{"compound": "Si-for-Se substitution in a freestanding monolayer of GaSe", "method": "r²SCAN+rVV10", "remark": "not checked against measurements", "formation energy when neutral (from diamond-structure Si and solid Se) [eV]": 3.07}